DFT results

HSE06 ΔSCF on r2SCAN+rVV10 geometries predicts that an O atom (in a molecule with no bond to the surface; bonded to S; accepting an H bond from O; one of 2 alike) of intact adsorbed MeSO3H on amorphous SiO2 with a surface OH density of 4.1 nm⁻² (coverage 0.69 per nm²) (remark: its lab check passed, but had no case like this; one small patch, and a learned potential made the glass; the surface is metastable, as it has a lower form) has an O 1s BE (vs. E_vac of the adsorbate-free surface, one-point calibration to experiment) of 537.82 eV and a ΔBE(O 1s) vs. the substrate peak of -0.35 eV.